Calculated properties

formula	symmetry	functional	modulus of rigidity (G) [GPa]	elastic modulus [GPa]
sodium barium iridium oxide NaBa3IrO6	R-3c, no. 167	r2SCAN	44	115